DFT results

The reaction MoO2Cl2 → MoO2Cl* + Cl* at a full inhibitor layer of aniline (bound by aniline → C6H6N* + ½ H2; 2.0 per nm²) on clean W(110) (simulation cell cross-section 1.48 nm²) was studied in r²SCAN+rVV10 (remark: not checked against measurements; an unconfirmed saddle), where its ETS relative to the separated reactants equals -5.02 eV. Within ωB97M-V//r²SCAN+rVV10, the reaction OH* + MeSH → SMe* + H2O (MeSH = methanethiol) on amorphous SiO2 film surface with an areal OH density of 4.1/nm² (simulation cell cross-section 1.45 nm²) (remark: r2SCAN+rVV10 missed its lab check on barriers; one patch of a glass that a learned potential made; the reference surface relaxed to a lower form; the slab has a lower form) is found to have an ETS relative to the separated reactants of 1.35 eV. Within HSE06-D3(BJ)//r²SCAN+rVV10, the reaction N-H* + MoO2Cl2 → N-MoO2Cl* + HCl at a full inhibitor layer of HCOOH (bound by HCOOH + NH2* → CHO2* + NH3; 4.3 per nm²), less one molecule per cell, on a-Si3N4 with an areal density of 4.3 per nm² for NH2 and 4.3 per nm² for NH (simulation cell cross-section 1.16 nm²) (remark: not checked against measurements; its edge-sharing tetrahedra may be unusually reactive; one patch of a glass that a learned potential made; the slab has a lower form) is found to have an ETS relative to the separated reactants of -0.07 eV, an activation barrier relative to the adsorbed state of 1.18 eV, a ΔE, separated reactants → adsorbed products of -0.85 eV and an E(separated products) − E(separated reactants) of -0.41 eV. The reaction Si-O + H2O → Si-OH + H-O of one molecule with one Si-O bond in Si32P4O74 supercell representing PSG with Si/P = 8 (3-bond average, typical sites) was studied in rev-vdW-DF2 on r²SCAN+rVV10 geometries (remark: barely checked against measurements; the glass is a bond-switching model; probably about 0.2 eV too low, to judge by coupled cluster on molecules; at some sites it includes a lasting rearrangement of the glass), where its TS energy (relative to the isolated molecule and bare glass) equals 1.37 eV. Within optB88-vdW//r²SCAN+rVV10, the reaction [C5H9O2]* + MoCl5 → Cl* + [C5H9O2]MoCl4* at a full inhibitor layer of pivalic acid (bound by tBuCOOH → C5H9O2* + ½ H2; 3.9 per nm²) on bare TiN(100) slab (simulation cell cross-section 1.78 nm²) (remark: not checked against measurements; from a constrained structure, not a true saddle; the reference layer relaxed to a lower form) is found to have an ETS relative to the separated reactants of 2.42 eV. The reaction [C4H9S]* + Mo(PhEt)2 → [C4H9S]Mo(PhEt)* + PhEt (Mo(PhEt)2 = bis(ethylbenzene)molybdenum) at a full inhibitor layer of butanethiol (bound by BuSH → C4H9S* + ½ H2; 5.9 per nm²) on bare Mo(110) (1.54 nm² cell) was studied in rev-vdW-DF2//r²SCAN+rVV10 (remark: not checked against measurements; a structure isn't fully relaxed; from a constrained structure, not a true saddle; its electronic state is in doubt), where its ETS relative to the separated reactants equals 8.05 eV. Within HSE06-D3(BJ)//r²SCAN+rVV10, the reaction OH* + pyrrole → NC4H4* + H2O on amorphous Al2O3 film surface with an areal OH density of 7.2/nm² (simulation cell cross-section 1.11 nm²) (remark: r2SCAN+rVV10 missed its lab check on barriers; one patch of a glass that a learned potential made; other bonds change too; the slab has a lower form) is found to have an ETS relative to the separated reactants of -0.01 eV. The reaction Si-Si + HF → Si-F + H-Si of one molecule with one Si-Si bond in SiOₓ glass (x = 1.5, simulated as Si44O66) (at one 2.34 Å bond picked as typical, with the attacked Si bonded to 2 O and 2 Si, and the leaving Si to 4 Si at angles of 96°, 97° and 104° to the bond) was studied in rev-vdW-DF2 on r²SCAN+rVV10 geometries (remark: barely checked against measurements; the glass is a bond-switching model; other bonds change too; probably about 0.2 eV too low, to judge by coupled cluster on molecules), where its TS energy (relative to the isolated molecule and bare glass) equals 1.22 eV and its ETS − E(lowest state of the molecule beside the bond) equals 1.22 eV. Within rev-vdW-DF2//r²SCAN+rVV10, the reaction [C4H9S]* + CoCp(CO)2 → [C4H9S]Co(C5H5)(CO)* + CO (CoCp(CO)2 = dicarbonyl(cyclopentadienyl)cobalt) at a full inhibitor layer of butanethiol (bound by BuSH → C4H9S* + ½ H2; 5.7 per nm²), less one molecule per cell, on clean Ru(0001) (simulation cell cross-section 1.57 nm²) (remark: not checked against measurements; from a constrained structure, not a true saddle; the top may be a constrained point on the way into the layer) is found to have an ETS relative to the separated reactants of 0.81 eV. Within r²SCAN+rVV10, the reaction [C2H5O]* + MoO2Cl2 → Cl* + [C2H5O]MoO2Cl at a full inhibitor layer of ethanol (bound by EtOH + OH* → C2H5O* + H2O; 4.7 per nm²) on amorphous Ta2O5 with 4.7 OH per nm² (1.27 nm² cell) (remark: not checked against measurements; from a constrained structure, not a true saddle; one patch of a glass that a learned potential made; the products lie above the transition state; the slab has a lower form) is found to have an ETS relative to the separated reactants of -0.60 eV. Within optB88-vdW//r²SCAN+rVV10, the reaction O-H* + Ru(tmm)(CO)3 → O-Ru(CO)3(tmm·H)* (Ru(tmm)(CO)3 = tricarbonyl(trimethylenemethane)ruthenium) at a full inhibitor layer of bis(dimethylamino)dimethylsilane (bound by SiMe2(NMe2)2 + H* → SiC4H12N* + C2H7N; 2.3 per nm²) on hydroxylated m-ZrO2(-111) with 4.5 bridging OH/nm² (simulation cell cross-section 1.33 nm²) (remark: not checked against measurements; from a constrained structure, not a true saddle; other bonds change too; the reference layer relaxed to a lower form) is found to have an ETS relative to the separated reactants of 4.11 eV, an activation barrier relative to the adsorbed state of 4.61 eV and a change in transition-state energy on inhibition, inhibited minus uninhibited, most favourable site on each surface of 3.98 eV. Within r²SCAN on r²SCAN+rVV10 geometries, the reaction Al-N + NH3 → Al-NH2 + H-N of one molecule with one Al-N bond in AlN in non-crystalline form (at one 1.86 Å bond picked for a low product, with the attacked Al bonded to 4 N, and the leaving N to 4 Al at angles of 94°, 101° and 139° to the bond) (remark: barely checked against measurements; a learned potential made the glass; other bonds change too; probably about 0.2 eV too low, to judge by coupled cluster on molecules; the search is unsure in glasses with a metal; the attacked bond doesn't fully break; includes a lasting rearrangement of the glass) is found to have a TS energy (relative to the isolated molecule and bare glass) of 0.95 eV. The reaction [C6H6N]* + Hf(NMe2)4 → NMe2* + [C6H6N]Hf(NMe2)3 (Hf(NMe2)4 = tetrakis(dimethylamido)hafnium) at a full inhibitor layer of aniline (bound by aniline + OH* → C6H6N* + H2O; 4.3 per nm²), less one molecule per cell, on amorphous InGaZnO4 film surface with an areal OH density of 6.9/nm² (simulation cell cross-section 1.16 nm²) was studied in r²SCAN+rVV10 (remark: not checked against measurements; may be too low, as electrons probably enter the slab's coarsely sampled conduction band; one patch of a glass that a learned potential made; the slab has a lower form), where its ETS relative to the separated reactants equals 1.63 eV, its activation barrier relative to the adsorbed state equals 2.54 eV, its ΔE, separated reactants → adsorbed products equals 0.10 eV and its E(separated products) − E(separated reactants) equals 0.52 eV. Within r²SCAN+rVV10, the reaction Si-N + HBr → Si-Br + H-N of one molecule with one Si-N bond in hydrogenated amorphous silicon carbonitride (SiCN:H) with 39% H (modelled as Si36N22C28H54) (at one 1.77 Å bond picked as typical, with the attacked Si bonded to 1 N and 3 C, and the leaving N to 3 Si at angles of 113° and 119° to the bond) (remark: barely checked against measurements; the glass is a bond-switching model; probably about 0.2 eV too low, to judge by coupled cluster on molecules; the highest of 2 saddles) is found to have a TS energy (relative to the isolated molecule and bare glass) of 1.02 eV. The reaction Si-O + NH3 → Si-NH2 + H-O of one molecule with one Si-O bond in organosilicate glass (SiCOH) with CH2 as a quarter of its bridges (modelled as Si32C16O48H32) (lowest found in a search over such bonds) was studied in r²SCAN on r²SCAN+rVV10 geometries (remark: barely checked against measurements; the glass is a bond-switching model; probably about 0.2 eV too low, to judge by coupled cluster on molecules), where its TS energy (relative to the isolated molecule and bare glass) equals 1.32 eV. The reaction Si-O + HCl → Si-Cl + H-O of one molecule with one Si-O bond in amorphous porous organosilicate (SiCOH) with a 2:3 molar ratio of methyl groups to silicon (Si27C18O45H54 structural model) (3-bond average, typical sites) was studied in PBE0-D3(BJ) on r²SCAN+rVV10 geometries (remark: barely checked against measurements; the glass is a bond-switching model; probably about 0.2 eV too low, to judge by coupled cluster on molecules), where its TS energy (relative to the isolated molecule and bare glass) equals 1.24 eV and its ETS − E(lowest state of the molecule beside the bond) equals 1.63 eV. Within r²SCAN+rVV10, the reaction Si-N + NH3 → Si-NH2 + H-N of one molecule with one Si-N bond in Si2N2O in non-crystalline form (for a single 1.87 Å bond selected for a low-lying final state, target Si attached to 1 O and 3 N, leaving N 3-fold coordinated by Si at 89° and 153° to the bond) (remark: barely checked against measurements; a learned potential made the glass; probably about 0.2 eV too low, to judge by coupled cluster on molecules; the highest of 2 saddles) is found to have a TS energy (relative to the isolated molecule and bare glass) of 0.52 eV and an ETS − E(lowest state of the molecule beside the bond) of 1.02 eV. Within optB88-vdW//r²SCAN+rVV10, the reaction Ru(tmm)(CO)3 → C7H5O3Ru* + H* (by C-H scission; Ru(tmm)(CO)3 = tricarbonyl(trimethylenemethane)ruthenium) at a full inhibitor layer of acetylacetone (enol) (bound by Hacac → C5H7O2* + ½ H2; 2.7 per nm²) on bare Co(0001) (1.47 nm² cell) (remark: not checked against measurements; an unconfirmed saddle; the inhibitors move aside, over an unknown barrier; the top may be a constrained point on the way into the layer) is found to have an ETS relative to the separated reactants of 1.20 eV, an activation barrier relative to the adsorbed state of 1.83 eV and a change in transition-state energy on inhibition, inhibited minus uninhibited, most favourable site on each surface of 3.17 eV. Within PBE0-D3(BJ) on r²SCAN+rVV10 geometries, the reaction Si-C + NH3 → Si-NH2 + H-C of one molecule with one Si-C bond in amorphous SiBCN containing 8 atomic percent hydrogen (modeled as Si28B24N54C8H10) (one bond chosen as representative, 1.88 Å long, coordination 3 N + 1 C at the attacked Si and 1 B + 3 Si at the leaving C, angles to the bond at that C 77°, 99°, 115°) (remark: barely checked against measurements; the glass is a bond-switching model; other bonds change too; this glass's gap and easiest reactions may be those of defects; probably about 0.2 eV too low, to judge by coupled cluster on molecules; the highest of 2 saddles; the H passes by way of another atom; a higher saddle may lie on the way; the search may have missed a lower form; counted from a lower form of the glass) is found to have a TS energy (relative to the isolated molecule and bare glass) of 2.95 eV. The reaction HfCp(NMe2)3 → C11H22HfN3* + H* (by C-H scission; HfCp(NMe2)3 = (cyclopentadienyl)tris(dimethylamido)hafnium) at a full inhibitor layer of pyrrole (bound by pyrrole → C4H4N* + ½ H2; 4.0 per nm²), less one molecule per cell, on clean Cu(111) (simulation cell cross-section 1.48 nm²) was studied in rev-vdW-DF2//r²SCAN+rVV10 (remark: not checked against measurements), where its ETS relative to the separated reactants equals -0.26 eV, its activation barrier relative to the adsorbed state equals 0.70 eV and its change in transition-state energy on inhibition, inhibited minus uninhibited, most favourable site on each surface equals 0.08 eV. Within r²SCAN+rVV10, the reaction Si-H + HF → Si-F + H2 of one molecule with one Si-H bond in silicon-rich hydrogenated amorphous silicon nitride (SiN:H) with 13% H (modelled as Si52N56H16) (at one 1.48 Å bond picked as typical, with the attacked Si bonded to 1 H, 2 N and 1 Si, and the leaving H to 1 Si) (remark: barely checked against measurements; the glass is a bond-switching model; probably about 0.2 eV too low, to judge by coupled cluster on molecules) is found to have a TS energy (relative to the isolated molecule and bare glass) of 1.27 eV and an ETS − E(lowest state of the molecule beside the bond) of 2.07 eV. Within optB88-vdW//r²SCAN+rVV10, the reaction HfCl4 → HfCl3* + Cl* at a full inhibitor layer of benzenethiol (bound by PhSH + OH* → C6H5S* + H2O; 4.2 per nm²), less one molecule per cell, on amorphous HfO2 film surface with an areal OH density of 6.7/nm² (simulation cell cross-section 1.19 nm²) (remark: not checked against measurements; one patch of a glass that a learned potential made; the top may be a constrained point on the way into the layer) is found to have an ETS relative to the separated reactants of -0.46 eV, an activation barrier relative to the adsorbed state of 0.80 eV and a change in transition-state energy on inhibition, inhibited minus uninhibited, most favourable site on each surface of 1.54 eV. Within r²SCAN+rVV10, the reaction P-O + NH3 → P-NH2 + H-O of one molecule with one P-O bond in borophosphosilicate glass with three B and two P to 14 Si (modelled as Si28B6P4O75) (at one 1.58 Å bond picked as typical, with the attacked P bonded to 4 O, and the leaving O to 1 B and 1 P at an angle of 140° to the bond) (remark: barely checked against measurements; the glass is a bond-switching model; other bonds change too; probably about 0.2 eV too low, to judge by coupled cluster on molecules) is found to have a TS energy (relative to the isolated molecule and bare glass) of 1.64 eV. The reaction Si-Si + HCl → Si-Cl + H-Si of one molecule with one Si-Si bond in a-SiC:H with 42 at.% H (modeled as Si40C44H60) (one typical site, d(Si–Si) = 2.39 Å, attacked Si coordination 1 H + 2 C + 1 Si, leaving Si coordination 2 C + 2 Si, angles to the bond at the leaving atom 95°, 115°, 130°) was studied in r²SCAN+rVV10 (remark: barely checked against measurements; the glass is a bond-switching model; probably about 0.2 eV too low, to judge by coupled cluster on molecules; the highest of 2 saddles), where its TS energy (relative to the isolated molecule and bare glass) equals 2.31 eV and its ETS − E(lowest state of the molecule beside the bond) equals 1.93 eV.